Simulation summary

According to r2SCAN+rVV10 with HSE06 band edges, Pm-3m FeNi3(110) on P2/c NiWO4(120) (remark: this method failed a lab check: a barrier's change between two metals on one substrate) has an n-type SBH of 1.00 eV and a p-type SBH of 2.89 eV.
According to r2SCAN+rVV10 with HSE06 band edges, hcp Os (10-10)/orthorhombic Na2PtO2 (011) (remark: this method failed a lab check: a barrier's change between two metals on one substrate) has an n-type SBH of 2.37 eV and a p-type SBH of 0.81 eV.
At the r2SCAN+rVV10 with HSE06 band edges level, Pnma Ru2Si(010) on Cmc21 Si2N2O(110) (remark: this method failed a lab check: a barrier's change between two metals on one substrate) shows an n-type SBH of 4.03 eV and a p-type SBH of 2.62 eV.
At the r2SCAN+rVV10 with HSE06 band edges level, Fm-3m ScAs(100) on Cmcm BaCu4S3(010) (remark: this method failed a lab check: a barrier's change between two metals on one substrate) shows an n-type SBH of 0.08 eV and a p-type SBH of 0.79 eV.
At the r2SCAN with HSE06 band edges level, the TiSb–ZnO (0001) interface (remark: this method failed its lab check) shows an n-type SBH of -0.79 eV and a p-type SBH of 3.29 eV.
At the r2SCAN+rVV10 with HSE06 band edges level, 1L-SnSe2 on a NiAl (110) electrode (remark: the sheet didn't stay whole; this method failed a lab check: a barrier's change between two contacts, against spectra) shows an n-type SBH of 0.382 eV and a p-type SBH of 1.053 eV.
At the r2SCAN with HSE06 band edges level, the NiAs–InGaP2 (110) interface (remark: this method failed a lab check: a barrier's change between two contacts on one III–V crystal; this method failed a lab check: a barrier's change between two nitrides or other such compounds on Si or Ge) shows an n-type SBH of 0.84 eV and a p-type SBH of 0.89 eV.
According to r2SCAN+rVV10 with HSE06 band edges, 1L-ZrSe2 on a Nb2CS2 electrode (remark: this method failed a lab check: a barrier's change between two contacts, against spectra) has an n-type SBH of 0.732 eV and a p-type SBH of 0.31 eV.
At the r2SCAN with HSE06 band edges level, the LaSi–Si (001) interface, with Mo segregation (remark: this method failed its lab check) shows an n-type SBH of 0.28 eV and a p-type SBH of 0.84 eV.
At the r2SCAN+rVV10 with HSE06 band edges level, orthorhombic Ti9Se2 (100)/tetragonal Ba2ZnN2 (110) (remark: this method failed a lab check: a barrier's change between two metals on one substrate) shows an n-type SBH of -0.10 eV and a p-type SBH of 1.28 eV.
According to r2SCAN+rVV10 with HSE06 band edges, P4/mmm NbIr(101) on P63/mmc MgMoN2(0001) (remark: this method failed a lab check: a barrier's change between two metals on one substrate) has an n-type SBH of 1.48 eV and a p-type SBH of -0.20 eV.
At the r2SCAN with HSE06 band edges level, the NbIr–diamond (111) interface (remark: this method failed its lab check) shows an n-type SBH of 4.05 eV and a p-type SBH of 1.25 eV.